DFT results

ordered In0.75Al0.25As (#215), Ag atom occupying an In lattice site, alloy with an ordered atomic arrangement
functional: DD-RSH-CAM
nearest-neighbour Ag–As distance, charge state 0: 2.56 Å
Δr(Ag) from the lattice site, q = 0: 0.03 Å
nearest-neighbour Ag–As distance, charge state -1: 2.57 Å
Δr(Ag) from the lattice site, q = -1: 0.01 Å
nearest-neighbour Ag–As distance, charge state -2: 2.56 Å
Δr(Ag) from the lattice site, q = -2: 0.02 Å

cubic BAs, Ag atom occupying a B lattice site
functional: DD-RSH-CAM
nearest-neighbour Ag–As distance, charge state -2: 2.31 Å
Δr(Ag) from the lattice site, q = -2: 0.06 Å